First-principles data

Calculations on Lu₂Cu(SO₄)₂(TeO₃)₂ [P-1] with r²SCAN yield a vibrational free energy (50 K) of 79 meV/atom, a vibrational free energy (100 K) of 76 meV/atom, a vibrational free energy (200 K) of 66 meV/atom, a vibrational free energy (298 K) of 48 meV/atom, a vibrational free energy (600 K) of -41 meV/atom and a vibrational free energy (1000 K) of -211 meV/atom.

With r²SCAN, we obtain for Cs₂BiWO₄(PO₄) [Ibca] a vibrational free energy (50 K) of 65 meV/atom, a vibrational free energy (100 K) of 61 meV/atom, a vibrational free energy (200 K) of 44 meV/atom, a vibrational free energy (298 K) of 19 meV/atom, a vibrational free energy (600 K) of -93 meV/atom and a vibrational free energy (1000 K) of -296 meV/atom.

With r²SCAN, we obtain for FrCaBO₃ [P2₁3] a vibrational free energy (50 K) of 76 meV/atom, a vibrational free energy (100 K) of 72 meV/atom, a vibrational free energy (200 K) of 57 meV/atom, a vibrational free energy (298 K) of 34 meV/atom, a vibrational free energy (600 K) of -69 meV/atom and a vibrational free energy (1000 K) of -259 meV/atom.

With r²SCAN, we obtain for Ba₄GeP [P4/mmm] a vibrational free energy (50 K) of 14 meV/atom, a vibrational free energy (100 K) of 5 meV/atom, a vibrational free energy (200 K) of -29 meV/atom, a vibrational free energy (298 K) of -75 meV/atom, a vibrational free energy (600 K) of -260 meV/atom and a vibrational free energy (1000 K) of -566 meV/atom.

Calculations on orthorhombic aluminum magnesium boride with r²SCAN yield a vibrational free energy (50 K) of 117 meV/atom, a vibrational free energy (100 K) of 117 meV/atom, a vibrational free energy (200 K) of 114 meV/atom, a vibrational free energy (298 K) of 108 meV/atom, a vibrational free energy (600 K) of 64 meV/atom and a vibrational free energy (1000 K) of -43 meV/atom.

With r²SCAN+U, we obtain for Mg₃VO₄ [P2/c] a vibrational free energy (50 K) of 72 meV/atom, a vibrational free energy (100 K) of 72 meV/atom, a vibrational free energy (200 K) of 67 meV/atom, a vibrational free energy (298 K) of 56 meV/atom, a vibrational free energy (600 K) of -14 meV/atom and a vibrational free energy (1000 K) of -162 meV/atom.

Calculations on Ba₃AgUS₆ [R-3c] with r²SCAN+rVV10 yield a vibrational free energy (50 K) of 26 meV/atom, a vibrational free energy (100 K) of 19 meV/atom, a vibrational free energy (200 K) of -6 meV/atom, a vibrational free energy (298 K) of -42 meV/atom, a vibrational free energy (600 K) of -197 meV/atom and a vibrational free energy (1000 K) of -461 meV/atom.

Calculations on copper magnesium tin selenide [I-42m] with r²SCAN yield a vibrational free energy (50 K) of 27 meV/atom, a vibrational free energy (100 K) of 22 meV/atom, a vibrational free energy (200 K) of -1 meV/atom, a vibrational free energy (298 K) of -35 meV/atom, a vibrational free energy (600 K) of -183 meV/atom and a vibrational free energy (1000 K) of -438 meV/atom.

Calculations on lanthanum copper oxysulfide [P4/nmm] with r²SCAN yield a vibrational free energy (50 K) of 38 meV/atom, a vibrational free energy (100 K) of 34 meV/atom, a vibrational free energy (200 K) of 16 meV/atom, a vibrational free energy (298 K) of -13 meV/atom, a vibrational free energy (600 K) of -140 meV/atom and a vibrational free energy (1000 K) of -368 meV/atom.

With r²SCAN+U, we obtain for BaCo₂Si₂O₇ [C2/c] a vibrational free energy (50 K) of 78 meV/atom, a vibrational free energy (100 K) of 76 meV/atom, a vibrational free energy (200 K) of 66 meV/atom, a vibrational free energy (298 K) of 49 meV/atom, a vibrational free energy (600 K) of -37 meV/atom and a vibrational free energy (1000 K) of -203 meV/atom.

Calculations on potassium hexahydro-closo-hexaborate [Fm-3m] with r²SCAN yield a vibrational free energy (50 K) of 160 meV/atom, a vibrational free energy (100 K) of 158 meV/atom, a vibrational free energy (200 K) of 150 meV/atom, a vibrational free energy (298 K) of 138 meV/atom, a vibrational free energy (600 K) of 79 meV/atom and a vibrational free energy (1000 K) of -43 meV/atom.

Calculations on Cd₃ZnSe₄ [P-43m] with r²SCAN+rVV10 yield a vibrational free energy (50 K) of 23 meV/atom, a vibrational free energy (100 K) of 16 meV/atom, a vibrational free energy (200 K) of -10 meV/atom, a vibrational free energy (298 K) of -47 meV/atom, a vibrational free energy (600 K) of -206 meV/atom and a vibrational free energy (1000 K) of -477 meV/atom.